Within r2SCAN+rVV10, an α-PbO2-type TiO2 supercell (16 formula units) containing 1 W_Ti and 2 N_O substitutional defects (lowest arrangement found, stress-free, space group C2) (remark: not checked against measurements; the α-PbO2-type cell's phonons weren't tested) is found to have a smallest of the lattice parameters a, b and c of 4.543 angstrom, a second-longest unit-cell edge of 4.893 angstrom, a longest unit-cell edge of 5.523 angstrom, a formula unit volume V_fu of 30.69 Å3 and a maximum atomic displacement from ideal positions of 0.08 angstrom.

Within r2SCAN+rVV10, TiO2 (anatase, 16 f.u.) with Bi on 1 of the Ti sites and 1 H in interstitial positions (lowest arrangement found, stress-free, space group Pm) (remark: not checked against measurements) is found to have a smallest of the lattice parameters a, b and c of 3.778 angstrom, a second-longest unit-cell edge of 3.802 angstrom, a longest unit-cell edge of 9.887 angstrom, a formula unit volume V_fu of 35.50 Å3 and a maximum atomic displacement from ideal positions of 0.61 angstrom.